tetragonal KMg4Sb3 [#123] | PBEsol (remark: without LO-TO splitting) | highest zone-center phonon frequency: 274 cm-1
trigonal LaCoPoO6 [#149], biaxially strained by +4.5% in the (0001) plane | PET-MAD-S 1.6 (machine-learned potential) | energy relative to the unstrained cell: 42.94 meV/atom | mean in-plane stress, positive in tension: 10.63 GPa
orthorhombic Sc2S2Se [#71] | WC | formation energy: -1.99 eV/atom
rhombohedral BeZn4Se5 [#160] | PBEsol | bulk modulus: 67 GPa